Calculated properties

Formula  System  Functional  Remark  Result
indium zinc oxide (amorphous, 5 In per 1 Zn)  O atom (bonded to 4 In; 3.42 Å from the defect) at an O vacancy (charge +2; the missing O was bonded to 4 In; nearest metals In at 1.8 Å, In at 2.4 Å, In at 2.9 Å, In at 3.0 Å and Zn at 3.2 Å)  HSE06 on r2SCAN geometries  such values missed their lab check; a learned potential made the glass  ¹⁷O quadrupolar coupling constant C_Q 3.40 MHz
a-InGaZnO (In:Ga:Zn = 1:2:1)  O atom (bonded to 2 In and 1 Ga; 2.66 Å from the defect) at interstitial H (charge -1; as H on metal; nearest metals Ga at 1.6 Å, Ga at 1.8 Å, Ga at 2.8 Å, In at 3.0 Å and Ga at 3.2 Å)  LAK on r2SCAN geometries  such values missed their lab check; a learned potential made the glass; usually not the lowest form at this charge  ¹⁷O quadrupolar coupling constant C_Q 3.66 MHz
amorphous-phase In2O3  O atom (bonded to 3 In at 2.04 to 2.17 Å) (the lower in coupling of 2 such), pristine, quenched model 7  r2SCAN with semicore states  such values missed their lab check; a learned potential made the glass  ¹⁷O quadrupolar coupling constant C_Q 4.87 MHz
amorphous-phase Ga2O3  O atom (neighbours Ga at 1.77 Å (which has 4 O), Ga at 1.90 Å (5 O), Ga at 1.97 Å (6 O); 2.58 Å from the defect) at interstitial H (charge -1; as H on metal; nearest metals Ga at 1.6 Å, Ga at 2.0 Å, Ga at 3.1 Å, Ga at 3.6 Å and Ga at 3.6 Å)  r2SCAN  such values missed their lab check; a learned potential made the glass; usually not the lowest form at this charge  ¹⁷O quadrupolar coupling constant C_Q 5.05 MHz; quadrupolar asymmetry 0.68
a-InGaZnO (In:Ga:Zn = 5:1:3)  O atom (bonded to 4 In; 2.97 Å from the defect) at an O vacancy holding one H (charge -1; as H on metal; the missing O was bonded to 3 In and 1 Zn; nearest metals In at 1.6 Å, In at 2.0 Å, Zn at 2.1 Å, In at 2.7 Å and In at 3.4 Å)  LAK on r2SCAN geometries  such values missed their lab check; a learned potential made the glass; it may ionize in a larger cell; metals trap two of the electrons, and in HSE06 such forms are almost never as stable as charge +1  ¹⁷O quadrupolar coupling constant C_Q 2.71 MHz
indium gallium oxide (amorphous, 2 In per 1 Ga)  O atom (neighbours Ga at 1.84 Å (which has 4 O), In at 2.19 Å (5 O), In at 2.44 Å (5 O), In at 2.44 Å (6 O); 2.33 Å from the defect) at an O vacancy (charge 0; the missing O was bonded to 2 In and 2 Ga; nearest metals Ga at 1.6 Å, In at 2.1 Å, Ga at 2.2 Å, In at 2.4 Å and Ga at 3.4 Å)  HSE06 on r2SCAN geometries  such values missed their lab check; a learned potential made the glass; the structure isn't a minimum in HSE06; the sign means little, as η is near 1  ¹⁷O quadrupolar coupling constant C_Q -2.82 MHz; quadrupolar asymmetry 1
amorphous In-Ga-Zn oxide (In:Ga:Zn = 3:1:2)  O atom (of a hydroxyl; neighbours Zn at 2.14 Å (which has 4 O), In at 2.22 Å (6 O), Zn at 2.23 Å (5 O); H at 0.965 Å; 0.97 Å from the defect) at interstitial H (charge -1; as a hydroxyl; nearest metals Ga at 2.6 Å, In at 2.7 Å, In at 2.7 Å, Zn at 2.8 Å and Zn at 2.8 Å)  r2SCAN  such values missed their lab check; a learned potential made the glass; metals trap two of the electrons, and in HSE06 such forms are almost never as stable as charge +1; includes a lasting rearrangement of the glass  ¹⁷O quadrupolar coupling constant C_Q -6.39 MHz; quadrupolar asymmetry 0.29
amorphous Ga-Zn oxide (Ga:Zn = 1:1)  O atom (bonded to 1 Ga and 3 Zn at 1.85 to 2.08 Å), defect-free, quenched sample 8  LAK on r2SCAN geometries  such values missed their lab check; a learned potential made the glass  ¹⁷O quadrupolar coupling constant C_Q -3.12 MHz
amorphous In-Ga oxide (In:Ga = 3:1)  O atom (bonded to 4 In; 2.77 Å from the defect) (the lower in coupling of 2 such) at an O vacancy holding two H (charge +2; as one H on metal and a hydroxyl; the missing O was bonded to 3 In and 1 Ga; nearest metals In at 2.1 Å, Ga at 2.2 Å, In at 2.2 Å, In at 2.5 Å and In at 3.4 Å)  LAK on r2SCAN geometries  such values missed their lab check; a learned potential made the glass  ¹⁷O quadrupolar coupling constant C_Q -1.56 MHz
amorphous In-Zn oxide (In:Zn = 1:3)  O atom (bonded to 2 In and 2 Zn; 3.19 Å from the defect) at two interstitial H from a split H2 (charge 0; as one H on metal and a hydroxyl; the metals nearest to either H are Zn at 1.6 Å, Zn at 2.3 Å, Zn at 2.4 Å, Zn at 2.4 Å and Zn at 2.6 Å)  LAK on r2SCAN geometries  such values missed their lab check; a learned potential made the glass  ¹⁷O quadrupolar coupling constant C_Q 1.38 MHz
amorphous In-Ga-Zn oxide (In:Ga:Zn = 1:4:1)  O atom (bonded to 1 In, 1 Ga and 1 Zn; 2.82 Å from the defect) at an O vacancy (charge +2; the missing O was bonded to 1 In and 2 Ga; nearest metals Ga at 2.6 Å, In at 2.6 Å, Ga at 2.8 Å, Ga at 3.0 Å and Ga at 3.2 Å)  r2SCAN  such values missed their lab check; a learned potential made the glass  ¹⁷O quadrupolar coupling constant C_Q 6.32 MHz; quadrupolar asymmetry 0.57
indium gallium oxide (amorphous, 1 In per 1 Ga)  O atom (bonded to 3 Ga; 3.33 Å from the defect) at interstitial H (charge -1; as a hydroxyl; nearest metals Ga at 2.3 Å, Ga at 2.5 Å, In at 2.5 Å, In at 3.2 Å and In at 3.2 Å)  LAK on r2SCAN geometries  such values missed their lab check; a learned potential made the glass; metals trap two of the electrons, and in HSE06 such forms are almost never as stable as charge +1; includes a lasting rearrangement of the glass  ¹⁷O quadrupolar coupling constant C_Q 6.40 MHz
amorphous In-Ga-Zn oxide (In:Ga:Zn = 3:2:1)  O atom (bonded to 1 In, 1 Ga and 1 Zn at 1.88 to 2.11 Å), defect-free, quenched sample 3  LAK on r2SCAN geometries  such values missed their lab check; a learned potential made the glass  ¹⁷O quadrupolar coupling constant C_Q 2.46 MHz
indium gallium oxide (amorphous, 1 In per 2 Ga)  O atom (bonded to 1 In and 2 Ga; 3.34 Å from the defect) at an O vacancy (charge 0; the missing O was bonded to 3 Ga; nearest metals Ga at 1.6 Å, Ga at 1.7 Å, Ga at 2.3 Å, Ga at 2.9 Å and Ga at 3.1 Å)  HSE06 on r2SCAN geometries  such values missed their lab check; a learned potential made the glass  ¹⁷O quadrupolar coupling constant C_Q 5.71 MHz
indium zinc oxide (amorphous, 1 In per 2 Zn)  O atom (of a hydroxyl; neighbours Zn at 2.07 Å (which has 4 O), Zn at 2.09 Å (4 O), Zn at 2.20 Å (4 O); H at 0.976 Å; 0.98 Å from the defect) at interstitial H (charge -1; as a hydroxyl; nearest metals Zn at 2.5 Å, Zn at 2.6 Å, Zn at 2.6 Å, In at 2.7 Å and In at 2.7 Å)  HSE06 on r2SCAN geometries  such values missed their lab check; a learned potential made the glass; it may ionize in a larger cell; metals trap two of the electrons, and in HSE06 such forms are almost never as stable as charge +1; includes a lasting rearrangement of the glass  ¹⁷O quadrupolar coupling constant C_Q -5.96 MHz; quadrupolar asymmetry 0.26
indium gallium oxide (amorphous, 1 In per 5 Ga)  O atom (bonded to 2 Ga at 1.77 to 1.81 Å), pristine, quenched model 6  LAK on r2SCAN geometries  such values missed their lab check; a learned potential made the glass  ¹⁷O quadrupolar coupling constant C_Q 4.77 MHz